Simulation summary

Within DFT (PBEsol), GeSeSnTe in Cm, no. 8 is found to have an atomic volume of 26.3 Å3/atom.

Neutral interstitial palladium in PdRb2Se2 in Immm, no. 71 (35-atom supercell) was studied in rev-vdW-DF2, where its calculated largest E_g near the Fermi energy equals 0.476 eV and its calculated E_LUMO − E_HOMO equals 0.476 eV.

The (10-10) surface of Co3HfZr2 in P-3m1, no. 164 (slab thickness = 3.8 Å) was studied in hybrid DFT (HSE06), where its calculated E_gap equals 0.00 eV.

Within DFT (r2SCAN), a (100) film of VWRu (about 8 Å thick, with Fe for the outermost Ru) (remark: doubtful) is found to have a net magnetic moment μ of 0.31 μB per atom.

Lead incorporated on the antimony sublattice in Br6Li2RbSb in R-3, no. 148 (1-in-4 replacement) was studied in DFT (r2SCAN), where its substitutional energy equals -0.03 eV.

Within HSE12s, a (010) film of Mg5CdS6 (about 11 Å thick ({110} on the underlying cubic axes), with Se for the outermost S) is found to have a calculated E_gap of 1.81 eV.

The (100) surface of MoNb in P4/nmm, no. 129 (slab thickness = 4.5 Å) was studied in DFT (PBEsol), where its γ_surf equals 2.76 J m⁻².

Zinc incorporated on the gallium sublattice in Cu2GaInSe4 in I-42m, no. 121 (1-in-4 replacement) was studied in DFT (r2SCAN), where its substitutional energy equals 0.11 eV.

Ag3PdSi4Zn2 in C2, no. 5 was studied in PET-OMAD-S (machine-learned potential), where its incompressibility equals 101 GPa.

Within DFT (r2SCAN), fluorine incorporated on the oxygen sublattice (2-fold site) in BaCl2O8 in Fddd, no. 70 (1-in-32 replacement) is found to have a total spin moment per cell of 1 μB and a largest local magnetic moment (spin contribution) of 0.314 μB.

A neutral Ga vacancy in Zr4GaSb in P4/mcc (24-atom cell) was studied in DFT (r2SCAN), where its average outward breathing displacement of the defect's nearest neighbours equals -0.005 Å and its maximum displacement of a host atom from its unrelaxed position equals 0.076 Å.

A (10-10) film of LaNi2Ga (about 11 Å thick (on the ordered crystal's own axes), with Lu for the outermost La) was studied in hybrid DFT (HSE06), where its work function Φ equals 3.82 eV.

Bi6S5SeTe3 in Cm, no. 8 was studied in r2SCAN+D3(BJ), where its atomic volume equals 29.2 Å3/atom.

The (100) surface of SnZr2 in P4/nmm, no. 129 (slab thickness = 10.2 Å) was studied in WC, where its DOS within ~0.2 eV of E_F equals 1.272 states/eV per atom.

The (010) surface of BiGaIn2S6 in P21/m, no. 11 (slab thickness = 7.6 Å) was studied in DFT (r2SCAN), where its mean nearest-neighbour (NN) spacing equals 2.393 Å, its film thickness t from the outermost nuclear positions equals 7.317 Å and its shortest interatomic distance equals 2.185 Å.

Within hybrid DFT (HSE06), Mg substituting for Al in Pt3Al in P4/mbm (1 in 8) is found to have a substitutional energy of 0.80 eV.